* W3MoTe8 (space group Pm), at 2 GPa: PBEsol D(E) averaged from about 0.4 eV below to about 0.4 eV above EF 0.315 states/eV per atom
* rhombohedral ordered Ge0.5Si2.5N4 (space group R-3m), at 6 GPa: HSE06@PBE theoretical direct gap Eg,dir 3.743 eV